Simulation summary

the gas-phase dissociation NHBr → NBr + H | CCSD(T)//ωB97X-D3(BJ) (remark: not checked against measurements) | bond dissociation energy at 0 K: 3.40 eV
gas-phase dissociation Ni(CO)3(SMe2) → Ni(CO)3 + Me2S | ωB97M-V//ωB97X-D3(BJ) (remark: not checked against measurements) | bond dissociation energy at 0 K: 0.74 eV
the gas-phase dissociation SiF3(NMe2) → SiF3 + NMe2 | B2GP-PLYP-D3(BJ)//ωB97X-D3(BJ) (remark: not checked against measurements) | bond dissociation energy at 0 K: 4.50 eV
dissociation of RuO₂Br into RuO₂ and Br in the gas phase | r2SCAN-D4//ωB97X-D3(BJ) (remark: not checked against measurements) | bond dissociation energy at 0 K: 3.41 eV
gas-phase dissociation GaHEt2 → GaEt2 + H | B2GP-PLYP-D3(BJ)//ωB97X-D3(BJ) (remark: not checked against measurements) | bond dissociation energy at 0 K: 3.32 eV
dissociation of LaCl₃(AsH₃) into LaCl₂(AsH₃) and Cl in the gas phase | CCSD(T)//ωB97X-D3(BJ) (remark: not checked against measurements) | bond dissociation energy at 0 K: 5.52 eV
dissociation of CHClBr₂ into CHClBr and Br in the gas phase | B2GP-PLYP-D3(BJ)//ωB97X-D3(BJ) (remark: not checked against measurements) | bond dissociation energy at 0 K: 2.47 eV
gas-phase dissociation GeHMeCl2 → GeHCl2 + CH3 | CCSD(T)//ωB97X-D3(BJ) (remark: not checked against measurements) | bond dissociation energy at 0 K: 3.44 eV
gas-phase dissociation InMe(nBu) → In(nBu) + CH3 | CCSD(T)//ωB97X-D3(BJ) (remark: not checked against measurements) | bond dissociation energy at 0 K: 1.08 eV
the gas-phase dissociation GaMe(NEt2) → GaMe + NEt2 | r2SCAN-D4//ωB97X-D3(BJ) (remark: not checked against measurements) | bond dissociation energy at 0 K: 1.54 eV
dissociation of ZnCl(OCH₂CF₃) into Zn(OCH₂CF₃) and Cl in the gas phase | r2SCAN-D4//ωB97X-D3(BJ) (remark: not checked against measurements) | bond dissociation energy at 0 K: 4.41 eV
gas-phase dissociation PH2(SiMe3) → PH(SiMe3) + H | ωB97M-V//ωB97X-D3(BJ) (remark: not checked against measurements) | bond dissociation energy at 0 K: 3.50 eV
dissociation of SnHF into SnF and H in the gas phase | CCSD(T)//ωB97X-D3(BJ) (remark: not checked against measurements) | bond dissociation energy at 0 K: 2.56 eV
vapor-phase Ni(CO)₂(NH₃) splitting into neutral Ni(CO)₂ and NH₃ fragments | PBE0-D3(BJ)//ωB97X-D3(BJ) (remark: not checked against measurements) | bond dissociation energy at 0 K: 0.93 eV
dissociation of SnHI₃ into SnHI₂ and I in the gas phase | r2SCAN-D4//ωB97X-D3(BJ) (remark: not checked against measurements) | bond dissociation energy at 0 K: 2.38 eV
dissociation of MgH₂ into MgH and H in the gas phase | CCSD(T)//ωB97X-D3(BJ) (remark: not checked against measurements) | bond dissociation energy at 0 K: 2.99 eV